Compound  Space group  Functional  Result
VSb (vanadium monoantimonide)  Pmma  r2SCAN+rVV10  electrons per atom (filled shells, V 3d) 4.0; band centre from the Fermi level (filled shells, V 3d) -1.72 eV; electrons per atom (filled shells, Sb 5s) 1.7; band centre from the Fermi level (filled shells, Sb 5s) -9.42 eV; electrons per atom (filled shells, Sb 5p) 3.4; band centre from the Fermi level (filled shells, Sb 5p) -3.25 eV
As1 Ga1 O6 Zn2  C2/c  r2SCAN meta-GGA  electrons per atom (filled shells, As 4s) 0.7; band centre from the valence band top (filled shells, As 4s) -9.44 eV; electrons per atom (filled shells, As 4p) 1.2; band centre from the valence band top (filled shells, As 4p) -5.40 eV; electrons per atom (filled shells, O 2p) 5.1; band centre from the valence band top (filled shells, O 2p) -2.72 eV
intermetallic Ba₃Ag₂Zn₃  Cmcm  r2SCAN meta-GGA  electrons per atom (filled shells, Ba 5p) 6.0; band centre from the Fermi level (filled shells, Ba 5p) -14.21 eV; electrons per atom (filled shells, Ag 4d) 9.9; band centre from the Fermi level (filled shells, Ag 4d) -5.09 eV; electrons per atom (filled shells, Zn 3d) 10; band centre from the Fermi level (filled shells, Zn 3d) -7.45 eV
silver manganese fluoride (Ag₃MnF₈)  R-3  r2SCAN+U  electrons per atom (filled shells, Ag 4d) 9.7; band centre from the Fermi level (filled shells, Ag 4d) -1.79 eV; electrons per atom (filled shells, Mn 3d) 4.6; band centre from the Fermi level (filled shells, Mn 3d) -5.58 eV; electrons per atom (filled shells, F 2p) 5.6; band centre from the Fermi level (filled shells, F 2p) -4.49 eV
As1 F5 K2 O1  I4mm  r2SCAN meta-GGA  electrons per atom (filled shells, K 3p) 6.0; band centre from the valence band top (filled shells, K 3p) -11.03 eV; electrons per atom (filled shells, As 4s) 0.6; band centre from the valence band top (filled shells, As 4s) -9.67 eV; electrons per atom (filled shells, As 4p) 1.0; band centre from the valence band top (filled shells, As 4p) -5.97 eV
TiMn2Ga4  I4/mmm  r2SCAN meta-GGA  electrons per atom (filled shells, Ti 3d) 3.0; band centre from the Fermi level (filled shells, Ti 3d) -1.43 eV; electrons per atom (filled shells, Mn 3d) 5.8; band centre from the Fermi level (filled shells, Mn 3d) -2.50 eV; electrons per atom (filled shells, Ga 4s) 1.1; band centre from the Fermi level (filled shells, Ga 4s) -7.41 eV
intermetallic Sr₃PdSn₃Bi₂  P-62m  r2SCAN+rVV10  electrons per atom (filled shells, Bi 6s) 1.8; band centre from the Fermi level (filled shells, Bi 6s) -11.06 eV; electrons per atom (filled shells, Bi 6p) 4.1; band centre from the Fermi level (filled shells, Bi 6p) -2.41 eV
intermetallic Ni₂TaAl  Fm-3m  r2SCAN meta-GGA  electrons per atom (filled shells, Ni 3d) 8.8; band centre from the Fermi level (filled shells, Ni 3d) -2.44 eV; electrons per atom (filled shells, Ta 5d) 4.1; band centre from the Fermi level (filled shells, Ta 5d) -3.29 eV; electrons per atom (filled shells, Al 3p) 2.6; band centre from the Fermi level (filled shells, Al 3p) -3.87 eV
SrSb2S4  Cc  r2SCAN+rVV10  electrons per atom (filled shells, Sb 5s) 1.9; band centre from the valence band top (filled shells, Sb 5s) -8.05 eV; electrons per atom (filled shells, Sb 5p) 2.3; electrons per atom (filled shells, S 3p) 4.8; band centre from the valence band top (filled shells, S 3p) -2.42 eV
lanthanum iridium gold telluride (La₈Ir₃AuTe₄)  R-3m  r2SCAN+rVV10  electrons per atom (filled shells, Au 5d) 9.5; band centre from the Fermi level (filled shells, Au 5d) -5.35 eV; electrons per atom (filled shells, Te 5s) 1.6; band centre from the Fermi level (filled shells, Te 5s) -11.33 eV; electrons per atom (filled shells, Te 5p) 4.5; band centre from the Fermi level (filled shells, Te 5p) -3.00 eV
Cl6 Po2 Ta1  P-1  r2SCAN+rVV10  electrons per atom (filled shells, Ta 5d) 3.2; electrons per atom (filled shells, Po 6p) 3.6; band centre from the valence band top (filled shells, Po 6p) -2.50 eV; electrons per atom (filled shells, Cl 3p) 5.4; band centre from the valence band top (filled shells, Cl 3p) -3.15 eV
RbTb(SeO4)2  P-3  r2SCAN meta-GGA  electrons per atom (filled shells, O 2p) 4.9; band centre from the valence band top (filled shells, O 2p) -1.85 eV
La3 N1 Se1 Te1  P2₁/m  r2SCAN+rVV10  electrons per atom (filled shells, La 5d) 1.8; band centre from the Fermi level (filled shells, La 5d) -2.83 eV; electrons per atom (filled shells, La 4f) 0.2; band centre from the Fermi level (filled shells, La 4f) -2.53 eV; electrons per atom (filled shells, N 2p) 3.8; band centre from the Fermi level (filled shells, N 2p) -2.84 eV
potassium actinium telluride (KAcTe₂)  R-3m  r2SCAN+rVV10  electrons per atom (filled shells, K 3p) 6.0; band centre from the valence band top (filled shells, K 3p) -13.23 eV; electrons per atom (filled shells, Ac 6d) 1.8; electrons per atom (filled shells, Ac 5f) 0.4; band centre from the valence band top (filled shells, Ac 5f) -1.68 eV; electrons per atom (filled shells, Te 5s) 1.7
C₇H₆OS  P-1  r2SCAN+rVV10  electrons per atom (filled shells, S 3p) 3.7; band centre from the valence band top (filled shells, S 3p) -3.14 eV
rubidium thallium silver bromide (Rb₄Tl₃AgBr₈)  R-3m  r2SCAN+rVV10  electrons per atom (filled shells, Rb 4p) 6.0; band centre from the valence band top (filled shells, Rb 4p) -9.61 eV; electrons per atom (filled shells, Tl 6s) 2.0; band centre from the valence band top (filled shells, Tl 6s) -3.24 eV; electrons per atom (filled shells, Tl 6p) 0.8; electrons per atom (filled shells, Ag 4d) 10
Ac2FeInO6  C2/m  r2SCAN+U  electrons per atom (filled shells, Ac 6d) 1.1; band centre from the valence band top (filled shells, Ac 6d) -3.01 eV; electrons per atom (filled shells, Ac 5f) 0.4; band centre from the valence band top (filled shells, Ac 5f) -2.74 eV; electrons per atom (filled shells, O 2p) 4.9; band centre from the valence band top (filled shells, O 2p) -2.50 eV
C₃H₅BrCuN₃S  P2₁/c  r2SCAN+rVV10  electrons per atom (filled shells, Cu 3d) 9.8; band centre from the valence band top (filled shells, Cu 3d) -1.23 eV; electrons per atom (filled shells, C 2p) 2.4; band centre from the valence band top (filled shells, C 2p) -6.86 eV; electrons per atom (filled shells, N 2p) 2.9; band centre from the valence band top (filled shells, N 2p) -6.48 eV
HfZrAu2Ga2  P-6m2  r2SCAN meta-GGA  electrons per atom (filled shells, Hf 5d) 3.0; band centre from the Fermi level (filled shells, Hf 5d) -2.95 eV; electrons per atom (filled shells, Zr 4d) 3.1; band centre from the Fermi level (filled shells, Zr 4d) -2.44 eV; electrons per atom (filled shells, Au 5d) 9.4; band centre from the Fermi level (filled shells, Au 5d) -5.83 eV
ruthenium aluminum germanide (Ru₂AlGe)  P4/mmm  r2SCAN meta-GGA  electrons per atom (filled shells, Ru 4d) 7.6; band centre from the Fermi level (filled shells, Ru 4d) -2.35 eV; electrons per atom (filled shells, Al 3p) 2.0; band centre from the Fermi level (filled shells, Al 3p) -3.98 eV; electrons per atom (filled shells, Ge 4s) 1.2; band centre from the Fermi level (filled shells, Ge 4s) -9.97 eV
Sr2Pd2Al  C2/c  r2SCAN meta-GGA  electrons per atom (filled shells, Pd 4d) 9.5; band centre from the Fermi level (filled shells, Pd 4d) -3.15 eV; electrons per atom (filled shells, Al 3p) 2.6; band centre from the Fermi level (filled shells, Al 3p) -2.17 eV
FrNa2PS4  I-42m  r2SCAN+rVV10  electrons per atom (filled shells, P 3p) 2.8; electrons per atom (filled shells, S 3p) 4.9; band centre from the valence band top (filled shells, S 3p) -1.68 eV
I1 Na1 O6 Pb2  P2₁/c  r2SCAN meta-GGA  electrons per atom (filled shells, Pb 6s) 1.9; band centre from the valence band top (filled shells, Pb 6s) -5.41 eV; electrons per atom (filled shells, Pb 6p) 0.9; band centre from the valence band top (filled shells, Pb 6p) -2.97 eV; electrons per atom (filled shells, I 5p) 1.4; band centre from the valence band top (filled shells, I 5p) -6.02 eV
NaBiSn2S4  Fmm2  r2SCAN meta-GGA  electrons per atom (filled shells, S 3p) 4.7; band centre from the Fermi level (filled shells, S 3p) -3.73 eV